First-principles data

Be<sub>2</sub>GeO<sub>4</sub> [P-1, No. 2] / HSE06 hybrid DFT / net moment 0.0 μB per atom
ZrOs2 [Fd-3m] / r2SCAN meta-GGA / net moment 0.0 μB per atom
AuGa<sub>4</sub> [Ccce, No. 68] / r2SCAN meta-GGA / net moment 0.0 μB per atom
Sc<sub>2</sub>InC MAX phase / r2SCAN+rVV10 / net moment 0.0 μB per atom